First-principles data

Q: What does DFT (r2SCAN) give for the 193Ir Mössbauer spectrum of Zr2TaIr3 (space group Immm)?
A: The mean isomer shift against Ir metal is 1.68 mm/s.

Task: estimate the DFT (r2SCAN) result for the 193Ir Mössbauer spectrum of La8RhIr5 (space group #82).
Answer: mean isomer shift against Ir metal 2.93 mm/s

Task: estimate the DFT (r2SCAN) result for the 193Ir Mössbauer spectrum of Ca2Ir2In3Al (space group #8).
Answer: mean isomer shift against Ir metal 0.58 mm/s

Task: estimate the DFT (r2SCAN) result for the 193Ir Mössbauer spectrum of Zr2FeCoIr2Al2 (space group P-4m2).
Answer: mean isomer shift against Ir metal 0.96 mm/s

Task: estimate the DFT (r2SCAN) result for the 193Ir Mössbauer spectrum of Y4TiIr5 (space group #123).
Answer: mean isomer shift against Ir metal 1.31 mm/s

Q: What does DFT (r2SCAN) give for the 193Ir Mössbauer spectrum of La2Ir3PdSb4 (space group P-4m2)?
A: The mean isomer shift against Ir metal is -0.33 mm/s.

Task: estimate the DFT (r2SCAN) result for the 193Ir Mössbauer spectrum of V2Ir9Cu (space group #123).
Answer: mean isomer shift against Ir metal 0.56 mm/s

Task: estimate the DFT (r2SCAN) result for the 193Ir Mössbauer spectrum of Zr2Ir5Ga (space group #55).
Answer: mean isomer shift against Ir metal 0.29 mm/s

Task: estimate the DFT (r2SCAN) result for the 193Ir Mössbauer spectrum of Y4Ir3Au (space group #123).
Answer: mean isomer shift against Ir metal 1.52 mm/s

Q: What does DFT (r2SCAN) give for the 193Ir Mössbauer spectrum of Y6IrCu2 (space group Immm)?
A: The mean isomer shift against Ir metal is 1.68 mm/s.

Task: estimate the DFT (r2SCAN) result for the 193Ir Mössbauer spectrum of Ba6Ir2In (space group #71).
Answer: mean isomer shift against Ir metal 2.02 mm/s

Task: estimate the DFT (r2SCAN) result for the 193Ir Mössbauer spectrum of Ta2Ir2SnGe (space group #6).
Answer: mean isomer shift against Ir metal 1.22 mm/s

Task: estimate the DFT (r2SCAN) result for the 193Ir Mössbauer spectrum of Mg2Ir5B2P (space group #127).
Answer: mean isomer shift against Ir metal -0.54 mm/s

Q: What does DFT (r2SCAN) give for the 193Ir Mössbauer spectrum of Ta3Nb3Ir2 (space group Pmm2)?
A: The mean isomer shift against Ir metal is 1.51 mm/s.

Q: What does DFT (r2SCAN) give for the 193Ir Mössbauer spectrum of Ti4WIr3 (space group #139)?
A: The mean isomer shift against Ir metal is 1.37 mm/s.

Q: What does DFT (r2SCAN) give for the 193Ir Mössbauer spectrum of VRh2Ir8 (space group #12)?
A: The mean isomer shift against Ir metal is 0.44 mm/s.

Task: estimate the DFT (r2SCAN) result for the 193Ir Mössbauer spectrum of Ti4RuIr3 (space group Fmmm).
Answer: mean isomer shift against Ir metal 1.44 mm/s

Q: What does DFT (r2SCAN) give for the 193Ir Mössbauer spectrum of Sr2Ir3Sn5 (space group #72)?
A: The mean isomer shift against Ir metal is -0.50 mm/s.

Task: estimate the DFT (r2SCAN) result for the 193Ir Mössbauer spectrum of Cr5Ir6Ga (space group #71).
Answer: mean isomer shift against Ir metal 0.76 mm/s

Q: What does DFT (r2SCAN) give for the 193Ir Mössbauer spectrum of Nb2Ir2SnSi (space group #6)?
A: The mean isomer shift against Ir metal is 1.29 mm/s.

Q: What does DFT (r2SCAN) give for the 193Ir Mössbauer spectrum of Y2Ir4ZnSi3 (space group P-4m2)?
A: The mean isomer shift against Ir metal is 0.71 mm/s.

Task: estimate the DFT (r2SCAN) result for the 193Ir Mössbauer spectrum of Sc4Ir7Ge6 (space group Im-3m).
Answer: mean isomer shift against Ir metal -0.19 mm/s

Task: estimate the DFT (r2SCAN) result for the 193Ir Mössbauer spectrum of RhIr2Pt (space group Pmm2).
Answer: mean isomer shift against Ir metal 0.08 mm/s

Task: estimate the DFT (r2SCAN) result for the 193Ir Mössbauer spectrum of Sr3Ir8B6 (space group Fmmm).
Answer: mean isomer shift against Ir metal 0.12 mm/s